DFT-PBEsol predicts that LuYSi₂O₇ [C2] (-1.6% uniaxial strain along [001]) has a volume per atom of 12.7 Å³ per atom.